When K2TaNbO6 in I4mm, #107 is calculated with DFT (r2SCAN), the energy of mixing from KNbO3 and KTaO3 in the P4mm structure is 2.522 meV/atom.